First-principles data

With PBEsol, we obtain for Sr2Y2CuAgSeSTe4 (space group Amm2) (1 + 1 superlattice) a calculated electronic band gap of 0.57 eV.